Compound, Space group, Functional, Result
Al5BN6, P3m1, PET-MAD-S 1.6 (machine-learned potential), V/N 9.7 Å3/atom
Co3GeRuSi3, R3, MACE-MPA-0 (machine-learned potential), K_0 212 GPa